optB88-vdW predicts that monoclinic W3MoSi8 (No. 10) has a calculated electronic band gap of 0.0 eV.